Simulation summary

CaSiTeO6(0001) surface in P-6c2, hexagonal
functional: r²SCAN
ionization energy: 4.74 eV